crystal  space group  method  computed change of the functional's gap to the ZrBeSi-type form [eV]  change of volume to the ZrBeSi-type form [%]
half-Heusler NbCoSn  -  the relaxation of a second structure type (r²SCAN)  -1.17  -5.8
half-Heusler LiMgSb  -  the relaxation of a second structure type (r²SCAN)  -1.53  -8.7
MgCuP  F-43m, No. 216  the relaxation of a second structure type (r²SCAN)  -0.44  0.3
half-Heusler ZrRhSb  -  the relaxation of a second structure type (r²SCAN)  -1.3  -10.4
ScRhTe  F-43m  the relaxation of a second structure type (r²SCAN)  -0.84  -2.9